crystal; symmetry; case; method; theoretical band-gap energy [eV]
W₂V₅; R3̄m; fixed Ta₅W₂ cell; HSE12s+SOC; 0.00
Al₄Pd₂CaSrSi₂; C2; +2.4% (100) biaxial strain, out-of-plane dimension fixed; DFT (PBEsol); 0.00
ReVMo₂S₈; Imm2; -; HISS+SOC; 1.02
Al₂AuCuTe₄; I4̄; pressure: 2 GPa; MVS; 2.19